r2SCAN+rVV10 on rescaled rev-vdW-DF2 geometries gives a layer of atomic O on the Al/Co-terminated CoAl(110) surface (10.3 O atoms/nm²) (remark: the same calculation in rev-vdW-DF2 missed its lab check on pure metals; the slab may have a lower magnetic state; magnetic, but relaxed without spin) a mean adsorption energy per O atom (O taken from gaseous H2O minus H2, negative if exothermic) of -1.05 eV.

unimolecular rate theory on ωB97M(2)//PBE0-D3(BJ) gives gaseous CH2CHCHO (10 Pa in 100 Pa of N2) (remark: the same calculation in ωB97M-V missed its lab check on main-group rates; faster routes may be missing) a log10 of the upper limit to the total single-step unimolecular decomposition rate in s⁻¹ at 100 °C of -35.4, a log10 of the upper limit to the total single-step unimolecular decomposition rate in s⁻¹ at 200 °C of -24.3, a log10 of the upper limit to the total single-step unimolecular decomposition rate in s⁻¹ at 300 °C of -17.0, a log10 of the upper limit to the total single-step unimolecular decomposition rate in s⁻¹ at 400 °C of -12.0 and a temperature at which the upper bound on the total single-step unimolecular decomposition rate constant reaches 0.01 s⁻¹ of 780 °C.

r2SCAN-D4//ωB97X-D3(BJ) predicts that the gas-phase dissociative ionization e⁻ + CH2NHMe → CH2=NH⁺ + CH3 + 2 e⁻ (parent molecule: methylaminomethyl radical) (remark: not checked against measurements) has a thermochemical threshold Eth(0 K) of 10.51 eV.

r2SCAN+rVV10 predicts that the band of the Si-H stretch of SiH bonded to three Si (3 modes per cell) at the reacting site before the step N-H* + HfCl4 → N-HfCl3* + HCl on Si(100)-(2×1) with 0.5 ML NH2 and 0.5 ML H (one of each on every dimer, NH2 all on one side of the row) (1.2 nm² cell) has a harmonic frequency ω of the band's lowest-frequency mode of 2122 1/cm and a max. harmonic freq. in the band of 2127 1/cm.

r2SCAN with semicore states predicts that an O atom (bonded to 3 Ga at 1.83 to 2.11 Å) in Ga2O3 in the amorphous state (defect-free, quenched sample 4) (remark: such values missed their lab check; a learned potential made the glass) has a ¹⁷O C_Q of 5.20 MHz.

r2SCAN+rVV10 gives a (001)-oriented SrRuO3/P4mm-BaTiO3/SrRuO3 heterostructure with SrO-terminated electrodes under short-circuit boundary conditions (17 cation planes thick, ending in TiO2, at -2% biaxial strain, cubic perovskite SrRuO3 strained to fit the film, abrupt single-domain model, planes counted from the interface that the polarization points away from) (remark: not checked against measurements) a mean Bader charge per cation in cation plane 13 of 2.29 e, a mean Bader charge per cation in cation plane 14 of 1.56 e, a mean Bader charge per cation in cation plane 15 of 2.29 e, a mean Bader charge per cation in cation plane 16 of 1.56 e and a mean Bader charge per cation in cation plane 17 of 2.28 e.

HSE06 (relaxed in HSE06) gives substitutional N at the O site in low-density amorphous InGaZnO4 (ρ = 4.75 g/cm³) (at an O site originally bonded to In at 2.11 Å, In at 2.14 Å, In at 2.26 Å) (remark: a learned potential made the glass; not checked against measurements, and a related check on crystals missed; one site in one model) a ΔE for filling V_O with ½N2 (q = 0 → -1, EF = E_CBM, negative if favorable) of 0.89 eV and a ΔE for filling V_O with ½N2 (q = +2 → -1, EF = E_CBM, negative if favorable) of -0.24 eV.

B2GP-PLYP-D3(BJ)//ωB97X-D3(BJ) gives dissociative ionisation of gas-phase CF2BrCF2Br by electron impact, giving CF2Br⁺, neutral CF2Br and 2 outgoing electrons (parent molecule: 1,2-dibromotetrafluoroethane) (remark: this method's mean absolute error is over its lab check's limit) a thermochemical threshold Eth(0 K) of 11.99 eV.

rev-vdW-DF2 predicts that the reaction CH2CC* + O* → CHCC* + OH* on the Co(0001) surface (remark: this method missed its lab check) has a reaction barrier referenced to the separately adsorbed reactants of 1.28 eV.

HSE06 ΔSCF on r2SCAN+rVV10 geometries predicts that a Cl atom (bonded to Al; accepting 2 H bonds from O; one of 2 alike) of intact adsorbed AlMeCl2 on hydroxylated α-Al2O3(0001) termination with 15.3 μ-OH/nm² (coverage 0.73 per nm²) (remark: its lab check passed, but had no case like this) has a BE(Cl 2p3/2) relative to E_vac of the surface prior to adsorption (single-line experimental calibration) of 203.37 eV.

HSE06 on r2SCAN geometries gives an O atom (bonded to 1 In and 2 Ga at 1.88 to 2.16 Å) in a-InGaZnO (In:Ga:Zn = 2:2:1) (defect-free, quenched sample 8) (remark: such values missed their lab check; a learned potential made the glass) a ¹⁷O C_Q of 5.13 MHz.

HSE06 on r2SCAN geometries gives an H atom (neighbours Ga at 1.90 Å (which has 4 O), In at 2.01 Å (6 O); nearest O at 2.42 and 2.50 Å) at interstitial H (charge -1; as H on metal; nearest metals Ga at 1.9 Å, In at 2.0 Å, Zn at 2.5 Å, In at 3.0 Å and In at 3.1 Å) in a-InGaZnO (In:Ga:Zn = 2:1:1) (remark: such values missed their lab check, which had only other elements; a learned potential made the glass; usually not the lowest form at this charge) a nuclear quadrupole coupling constant C_Q of ²H of 0.032 MHz and an asymmetry parameter of the nuclear quadrupole interaction of 0.69.